Mg5(BO3)3F (Pnma): calculated and measured properties

Density
- calculated, DFT-r2SCAN: 3.12 g/cm³
- expt.: 3.1 g/cm³ (calculated from X-ray cell, X-ray diffraction)